cubic LaTa4O12 (Im-3m, #229) / r²SCAN / volume: 14.4 Å³ per atom